Calculations on the reaction Si-H + H2O → Si-OH + H2 of one molecule with one Si-H bond in a-Si:H with C_H = 10 at.% (simulation cell: H12Si108) (at one 1.49 Å bond picked as typical, with the attacked Si bonded to H at 1.49, H at 1.49, Si at 2.30 and Si at 2.30 Å, and the leaving H to 1 Si) with r²SCAN+rVV10 (remark: this method missed its lab check on reaction energies; a learned potential made the glass; some cells of the glass have a lower form) yield a ΔEr (free gas + empty glass → reacted glass + free gaseous byproduct, < 0 if favorable) of -0.52 eV.
With transition-state theory on ωB97M-V//r²SCAN+rVV10, we obtain for tetrakis(dimethylamido)titanium adsorbed on amorphous HfO2 film surface with an areal OH density of 6.7/nm² (surface cell area 1.19 nm², p = 10 Pa) (remark: not checked against measurements; includes a rearrangement of the surface; one patch of a glass that a learned potential made) a log10 of the equilibrium fractional coverage by the intact molecule at 250 °C, ignoring reactions of -2.9.
With B3LYP-D4/C-PCM, we obtain for the aqueous cleavage of the Ga-N bond of [Ga(OH)3-NH2]⁻ (a cluster model of GaN in an alkali) by F⁻ (3 additional explicit water molecules, 1 M etchant, pathway in which the metal first binds the incoming group) (remark: this method missed its lab check; continuum solvation is poor at so high a charge; the metal has fewer neighbors than in many solids, so may react far more easily than its film; the metal may hold too few waters; ωB97M-V's barriers on metals are below measured ones) a Gibbs energy change at 25 °C on going from the structure at the foot of the ωB97M-V barrier to the one at its top of 39.8 kJ/mol.
With r²SCAN+rVV10, we obtain for a parallel MoSe2 bilayer whose stacking order changes from AbA BcB to AbA CaC as one layer slides over the other (layers pressed together at 1 GPa, registry given from bottom to top, anions as capital letters) (remark: not checked against measurements) a C11 (2D, monolayer) of 121.0 N/m and a C12 (2D, monolayer) of 28.0 N/m.